Calculated properties

a bilayer of H-MoSeTe (Se-Mo-Te from the bottom) on H-MoSeTe (Te-Mo-Se from the bottom) in AbA AbA stacking (stacking listed bottom to top, anions in uppercase) was studied in HSE06-D3(BJ) on r2SCAN+rVV10 geometries (remark: not checked against measurements; sensitive to the layer spacing, which this method didn't relax), where its total energy relative to the AbA BcB configuration equals 159.88 meV per unit cell.
a bilayer of MoSSe (S-Mo-Se from the bottom) on MoSSe (Se-Mo-S from the bottom) with its upper layer shifted 1/6 of the cell's long diagonal from AbA AbA stacking (at +2% biaxial strain, sites lettered from the bottom, anions in capitals, AbA BcB is at 1/3) was studied in r2SCAN+rVV10 (remark: not checked against measurements), where its total energy relative to the AbA BcB configuration equals 51.33 meV per unit cell, its spacing of the atomic planes bounding the van der Waals gap equals 3.419 Å and its potential step ΔV (upper minus lower vacuum) equals -11.6 mV.